DFT results

r²SCAN run on Ti₂Ir₃In₂ intermetallic (R-3m, no. 166) finished: number of 5p electrons per indium atom in filled states = 2.2, band center ε_5p − E_F of occupied In states = -3.62 eV